First-principles data

formula & symmetry & system & functional & remark & result & experiment \\
\hline
δ′-NbN & P63/mmc, hexagonal & NiAs-type before relaxation & DFT-PBEsol & - & electronic DOS in a window of about ±0.2 eV centered on the Fermi energy 0.304 states/eV per atom; average electron speed at the Fermi level 4.644 10⁵ m/s & - \\
InGa4N5 & R3m, rhombohedral & under biaxial strain of +1.5% in the (0001) plane & DFT-PBEsol & - & calculated lowest direct bandgap 0.599 eV & In0.20Ga0.80N (alloy, P63mc): band gap = 2.4 eV (film, 298 K, n-type, corrected for Fermi energy using interpolated electron mass, resonant Raman scattering) \\
Mo2S3Se & Pmn21, orthorhombic & under biaxial strain of -3% in the (010) plane & GFN1-xTB (tight binding) & doubtful: it relaxed to a cell whose proportions differ from the given one's by over 8% & cell volume per atom 17.5 A^3/atom & - \\
Ga5AlN6 & P3m1, trigonal & under biaxial strain of +0.8% in the (0001) plane & DFT-PBEsol & - & energy difference ΔE with respect to the unstrained lattice 1.833 meV/atom; avg. in-plane stress (+ = tension) 3.375 GPa & - \\